Calculated properties

unsaturated bond on a Ga atom bonded to three N atoms, close to the interface of SiO<sub>2</sub> on the polar faces of Al<sub>0.25</sub>Ga<sub>0.75</sub>N, 0.6 Å into the Al0.25Ga0.75N from interface 1, the metal face, (0001), of Al0.25Ga0.75N against SiO2, total charge 0, reaction: Ga• + HF → Ga-F + H
functional: HSE06 hybrid DFT
remark: one path at one site in one model; the released atom ends up bonded, not free; an end point may not be fully relaxed; the start is hardly a minimum; not checked against measurements
energy of the initial state with respect to the neutral dangling bond plus free HF: -0.43 eV

an As dangling bond (backed by two Ga) near the interface of Al2O3 on As-terminated GaAs(001), 0.7 Å into the GaAs from interface 1, the upper As-terminated (001) face of GaAs against Al2O3, total charge 0, reaction: among the atoms of As• + HF, a step that breaks As-As, O-Al and F-H and forms As-H, As-As and Al-F
functional: r2SCAN+rVV10
remark: one path at one site in one model; may include a change elsewhere in the stack; the start was held apart, and is no minimum; not checked against measurements
energy of the initial state with respect to the neutral dangling bond plus free HF: -0.43 eV

silicon dangling bond back-bonded to three oxygen atoms near the interface of SiO<sub>2</sub> with Si(110), 4.3 Å into the amorphous SiO2 from interface 2, total charge 0, reaction: Si• + HF → Si-F + H
functional: r2SCAN+rVV10
remark: one path at one site in one model; the released atom ends up bonded, not free; may include a change elsewhere in the stack; the reactants have a lower arrangement; not checked against measurements
energy of the initial state with respect to the neutral dangling bond plus free HF: -0.09 eV

Si dangling bond back-bonded to three C atoms near the Al<sub>2</sub>O<sub>3</sub>/4H-SiC(0001) interface, 0.8 Å into the 4H-SiC from interface 1, the Si face, (0001), of 4H-SiC against Al2O3, total charge 0, reaction: Si• + HF → Si-F + H
functional: RPBE
remark: one path at one site in one model; not checked against measurements
energy of the initial state with respect to the neutral dangling bond plus free HF: 0.30 eV
final-state energy relative to the isolated neutral dangling bond and gas-phase HF: 0.36 eV
reaction energy for infinitely separated reactants and products: -0.25 eV